Computed values

| Compound | Space group | System | Method | Remark | Result | experiment |
|---|---|---|---|---|---|---|
| Li2TlAsS4 | I-42m | - | AM05 | - | formation energy -0.6 eV per atom | - |
| ScTaFe4 | #216 | Hf_{Ta} defect, 1 out of 4 | AM05 | doubtful | M_tot per cell 25.69 μ_B | - |
| CaTiSb2 | R3m | Lu substituting for Ca, 1 in 7 | DFT (r2SCAN) | - | mean density of states in a window of roughly ±0.4 eV centred on EF 0.510 states/eV per atom | - |
| Ga2Si2O7 | #12 | Zn_{Ga} defect, 1 out of 8 | DFT (r2SCAN) | - | calculated widest band gap in the vicinity of the Fermi level 4.423 eV; calculated energy gap between occupied and unoccupied states 0.000 eV | - |
| Hf4SnSe10 | #12 | neutral Vac_{Se} defect (site 2 of 5), calculated in a cell of 30 atoms | HSE06+D3(BJ) | - | calculated widest band gap in the vicinity of the Fermi level 0.302 eV; calculated energy gap between occupied and unoccupied states 0.182 eV | - |
| Sc2S3 | #70 | - | hybrid DFT (HSE06) | - | calculated bandgap 2.0 eV | band gap 2.8 eV |
| La2Pd6Al | #166 | (0001) facet, thickness t = 17.4 Å | vdW-DF-C09 | - | workfunction 4.2 eV | - |
| IrCoPbO6 | #149 | neutral O_{i} defect, calculated in a cell of 27 atoms | DFT (r2SCAN) | doubtful: the cells may be in different spin or electronic states, so their differences needn't come from the stated change | M_tot per cell 6.208 μ_B | - |
| NaAcTe2 | - | film with its surfaces parallel to the (11-20) planes, roughly 9 Å in thickness, corresponding to a {110} face of the cubic parent | HSEsol | - | calculated direct band gap 2.355 eV | - |
| GaAl4As2Sb3 | I-4m2 | - | DFT (PBEsol) | - | min. optical phonon freq. at Γ (imag. as negative) 50.28 cm^-1 | - |
| Co2Pt2Cu | #44 | (110) facet, thickness t = 4.3 Å | EAM (force field) | - | specific surface energy 2.3 J m-2 | - |
| Sc2O | #141 | - | DFT (r2SCAN) | - | formation energy -2.2 eV per atom | - |
| CdSnZnO3 | #11 | (010) facet, thickness t = 8.8 Å | DFT (PBEsol) | doubtful | calculated direct band gap 1.002 eV | - |
| SrPd2Al | R-3m | Ca substituting for Sr, 1 in 8 | hybrid DFT (HSE06) | doubtful: it includes the strain energy of another functional's geometry | ΔE_sub 0.0 eV | - |
| BaAgCuSb2 | P4/nmm | - | DFT (r2SCAN) | - | mean density of states in a window of roughly ±0.2 eV centred on EF 0.364 states/eV per atom | - |
| HfTiSi | P4/nmm | - | PET-OMat-S (machine-learned potential) | - | formation energy -0.7 eV per atom | - |
| CaIrPtSi2 | P4/nmm | - | DFT (r2SCAN) | - | a 4.116 Å; cell length c 10.03 Å | - |
| Au4Al3 | #139 | neutral H_{i} defect, calculated in a cell of 35 atoms | DFT (r2SCAN) | - | mean density of states in a window of roughly ±0.4 eV centred on EF 0.178 states/eV per atom | - |
| Sc2Mo2BC2 | #1 | - | DFT (r2SCAN) | - | mean density of states in a window of roughly ±0.4 eV centred on EF 0.450 states/eV per atom; energy of mixing ΔE_mix (reference states: Sc2Mo2C3 and Sc2Mo2B3, both in space group C2/m) 21.04 meV per atom | - |
| HfPdGa2 | #62 | - | DFT (PBEsol) | - | bulk modulus B 143 GPa | - |
| Ta5VRhNi | #25 | - | DFT (PBEsol) | - | formation energy -0.2 eV per atom | - |
| Mo2VSe5Te | #8 | freestanding sheet, 2-layer slab | HSE06+D3(BJ) | - | magnetic moment 0.1 Bohr magnetons per atom | - |
| ZrHf2Se3S3 | #8 | - | SevenNet-0+D3(BJ) (machine-learned potential) | - | V/N 23 Å^3/atom | - |
| LaPt2Ge | #62 | (110) facet, thickness t = 7.7 Å | DFT (PBEsol) | - | specific surface energy 1.2 J m-2 | - |
| Nb8W | #139 | (110) facet, thickness t = 6.9 Å | r2SCAN+SOC | doubtful: it includes the strain energy of another functional's geometry | specific surface energy 2.3 J m-2 | - |
| MgIn8 | #139 | - | DFT (PBEsol) | without LO-TO splitting | ω_max(Γ) 156 cm^-1 | - |
| Pt3Sn4 | #12 | - | MACE-MPA-0 (machine-learned potential) | - | V/N 22 Å^3/atom | - |
| Rb2PdH6 | #225 | - | DSH | - | calculated widest band gap in the vicinity of the Fermi level 6.215 eV; calculated energy gap between occupied and unoccupied states 6.215 eV | - |
| BaPd2Bi3 | #166 | - | hybrid DFT (HSE06) | - | mean density of states in a window of roughly ±0.4 eV centred on EF 0.309 states/eV per atom | - |
| PdCuZnAl | #99 | Ga_{Zn} defect, 1 out of 8 | DFT (r2SCAN) | - | mean density of states in a window of roughly ±0.4 eV centred on EF 0.263 states/eV per atom | - |
| CaZnAs | #12 | - | HISS | - | calculated direct band gap 1.336 eV | - |
| MnNi3Ga2 | P-3m1 | (10-10) surface, 7.0 Å film | DFT-LDA | - | mean density of states in a window of roughly ±0.2 eV centred on EF 0.615 states/eV per atom; spin polarisation near the Fermi level -13.85 %; maximum local spin moment 3.651 μ_B | - |